Q: What does r2SCAN+rVV10 give for SrMoO₄(112) (I4₁/a) covered by Ag(111) (Fm-3m)?
A: The shortest distance across is 2.31 Å and the interface dipole is 0.394 eV.

Task: estimate the r2SCAN with HSE06 band edges result for LaGe on a SiGe(110) substrate.
Answer: electron barrier 0.700 eV and hole barrier 0.334 eV

Q: What does HSE06+SOC give for In0.375Al0.375Ga0.25As0.0625P0.8125Sb0.125/InP on InP(001)?
A: The electron barrier from the first layer into the second is -0.400 eV, the hole barrier from the first layer into the second is 0.361 eV, the computed first layer's gap is 1.42 eV and the computed second layer's gap is 1.38 eV.

Q: What does HSE06+SOC give for the InGaP (In content 12.5%)/Al₀.₈₁₂₅Ga₀.₁₈₇₅As₀.₁₂₅P₀.₈₇₅ heterojunction, strained to AlP (001)?
A: The electron barrier from the first layer into the second is -0.440 eV, the hole barrier from the first layer into the second is 0.416 eV, the computed first layer's gap is 2.16 eV and the computed second layer's gap is 2.14 eV.

Q: What does r2SCAN+rVV10 give for MgCN₂(01-12) (R-3m) covered by Zr₃AlN(001) (Cmcm)?
A: The shortest distance across is 2.22 Å and the interface dipole is 0.906 eV.

Task: estimate the r2SCAN+rVV10 result for the Ti₃C₂Cl₂–monolayer PdS₂ interface.
Answer: unrelaxed work of separation 0.260 J/m², spacing 3.14 Å, work function of the contact 4.54 eV and change of vacuum level on adding the sheet 0.0953 eV

Task: estimate the dielectric-dependent PBE0 result for a film of P₀.₈Ga₀.₂O₂.₃ on GaN (remark: a learned potential made the glass).
Answer: computed insulator gap 8.80 eV

Q: What does G0W0 from r2SCAN give for orthorhombic ZnIn₂SnO₆ (Ibca)?
A: The computed excess of the least direct gap over the band gap by G0W0, before the exciton is 0.00 eV.

Task: estimate the r2SCAN+rVV10 with HSE06 band edges result for Nb₂B₃(010) (Cmcm) deposited on In₂Si₂O₇(010) (C2/m) (remark: this method failed a lab check: a barrier's change between two metals on one substrate).
Answer: electron barrier 0.498 eV and hole barrier 4.28 eV

Q: What does r2SCAN give for a (310) slab of orthorhombic RbFe₂Te₃ (Cmcm) (remark: perhaps lowered by a distortion)?
A: The surface energy is 0.19 J/m².

Task: estimate the r2SCAN+rVV10 result for Ba₄Ta₂O₉(0001) (P6₃/m) covered by SiGe(110) (F-43m).
Answer: work of separation 0.959 J/m², shortest distance across 1.89 Å and interface dipole 3.97 eV

Task: estimate the r2SCAN+rVV10 result for InP(110) (F-43m) covered by Er₂O₂Se(0001) (P-3m1).
Answer: work of separation 0.438 J/m², shortest distance across 2.22 Å and interface dipole -0.454 eV